compound & space group & theory & result \\
\hline
cesium scandium telluride (Cs₂ScTe₃) & Cmcm, No. 63 & r2SCAN+rVV10 & Sc quadrupolar coupling constant CQ (absolute value) 9.13 MHz; position of the highest-frequency peak in the scandium NQR spectrum 1.95 MHz \\
MnFe(BO3)2 & P-1 & HSE06 & calculated Eg^dir 2.33 eV \\